According to a collision-limit estimate on CCSD(T)//PBE0-D3(BJ), the gas-phase reaction NbCl4(OiPr) → NbCl4 + OiPr (remark: not checked against measurements) has an upper bound on log10(k∞/s⁻¹) at 200 °C of -18.2, an upper bound on log10(k∞/s⁻¹) at 300 °C of -11.5 and an upper bound on log10(k∞/s⁻¹) at 400 °C of -6.9.
At the a collision-limit estimate on ωB97M(2)//PBE0-D3(BJ) level, the gas-phase reaction HfHCl3 → HfCl3 + H (remark: not checked against measurements) shows an upper bound on log10(k∞/s⁻¹) at 200 °C of -18.6, an upper bound on log10(k∞/s⁻¹) at 300 °C of -12.5 and an upper bound on log10(k∞/s⁻¹) at 400 °C of -8.2.
At the a collision-limit estimate on ωB97M-V//PBE0-D3(BJ) level, the gas-phase reaction [TaCl5]2 → 2 TaCl5 (remark: not checked against measurements; at the collision or kT/h limit) shows an upper bound on log10(k∞/s⁻¹) at 300 °C of 13.1.
According to a collision-limit estimate on ωB97M-V//PBE0-D3(BJ), the gas-phase reaction Te(NEt2)2 → Te(NEt2) + NEt2 (remark: not checked against measurements) has an upper bound on log10(k∞/s⁻¹) at 200 °C of 2.1, an upper bound on log10(k∞/s⁻¹) at 300 °C of 5.3 and an upper bound on log10(k∞/s⁻¹) at 400 °C of 7.5.
At the a collision-limit estimate on CCSD(T)//PBE0-D3(BJ) level, the gas-phase reaction SnMe3(NHtBu) → SnMe3 + NHtBu (remark: not checked against measurements) shows an upper bound on log10(k∞/s⁻¹) at 200 °C of -14.0, an upper bound on log10(k∞/s⁻¹) at 300 °C of -8.1 and an upper bound on log10(k∞/s⁻¹) at 400 °C of -4.0.
At the a collision-limit estimate on r²SCAN-D4//PBE0-D3(BJ) level, the gas-phase reaction Ag(NEt2) → Ag + NEt2 (remark: not checked against measurements) shows an upper bound on log10(k∞/s⁻¹) at 200 °C of 2.8, an upper bound on log10(k∞/s⁻¹) at 300 °C of 5.2 and an upper bound on log10(k∞/s⁻¹) at 400 °C of 6.8.
At the a collision-limit estimate on PBE0-D3(BJ) level, the gas-phase reaction Ru(thd)2 → Ru(thd) + thd (thd: 2,2,6,6-tetramethyl-3,5-heptanedionato) (remark: not checked against measurements; a ground state's spin is unsure) shows an upper bound on log10(k∞/s⁻¹) at 200 °C of -28.4, an upper bound on log10(k∞/s⁻¹) at 300 °C of -19.6 and an upper bound on log10(k∞/s⁻¹) at 400 °C of -13.4.
According to a collision-limit estimate on PBE0-D3(BJ), the gas-phase reaction TaCl2(OiPr)3 → TaCl(OiPr)3 + Cl (remark: not checked against measurements) has an upper bound on log10(k∞/s⁻¹) at 200 °C of -30.6, an upper bound on log10(k∞/s⁻¹) at 300 °C of -22.2 and an upper bound on log10(k∞/s⁻¹) at 400 °C of -16.3.
According to a collision-limit estimate on ωB97M-V//PBE0-D3(BJ), the gas-phase reaction Fe(guan)2 → Fe(guan) + guan (guan: N,N'-diisopropyl-2-dimethylamidoguanidinato) (remark: not checked against measurements; a ground state's spin is unsure) has an upper bound on log10(k∞/s⁻¹) at 200 °C of -26.0, an upper bound on log10(k∞/s⁻¹) at 300 °C of -17.7 and an upper bound on log10(k∞/s⁻¹) at 400 °C of -11.9.
At the a collision-limit estimate on CCSD(T)//PBE0-D3(BJ) level, the gas-phase reaction SnFCl3 → SnFCl2 + Cl (remark: not checked against measurements) shows an upper bound on log10(k∞/s⁻¹) at 200 °C of -20.9, an upper bound on log10(k∞/s⁻¹) at 300 °C of -14.2 and an upper bound on log10(k∞/s⁻¹) at 400 °C of -9.5.
At the a collision-limit estimate on ωB97M(2)//PBE0-D3(BJ) level, the gas-phase reaction Mg(acac)2(OMe2) → Mg(acac)2 + Me2O (acac: acetylacetonato) (remark: not checked against measurements) shows an upper bound on log10(k∞/s⁻¹) at 200 °C of 12.5.
At the a collision-limit estimate on r²SCAN-D4//PBE0-D3(BJ) level, the gas-phase reaction Ir(hfac)(CO)2 → Ir(CO)2 + hfac (hfac: hexafluoroacetylacetonato) (remark: not checked against measurements; spin-orbit coupling is treated only roughly) shows an upper bound on log10(k∞/s⁻¹) at 200 °C of -30.4, an upper bound on log10(k∞/s⁻¹) at 300 °C of -21.4 and an upper bound on log10(k∞/s⁻¹) at 400 °C of -15.2.